magnesium- and germanium-codoped wurtzite GaN, with 16.7% and 16.7% of cation sites occupied, respectively, zero stress, one Ga₃₂Mg₈Ge₈N₄₈ special quasirandom structure (SQS) by HSE06 hybrid DFT (remark: not checked against measurements) => longitudinal sound speed along c at open circuit 8.04 km/s